Simulation summary

Task: estimate the r2SCAN meta-GGA result for Sc3B5C (Cmcm, No. 63).
Answer: calculated energy band gap 0.00 eV

Task: estimate the r2SCAN meta-GGA result for orthorhombic perovskite EuNbO3.
Answer: shear modulus μ 61 GPa and Young's modulus E 164 GPa